Simulation summary

Calculations on Sr₂OF₂ (Pnma, no. 62) with r²SCAN+rVV10 yield an atomic volume of 15.6 Å3/atom.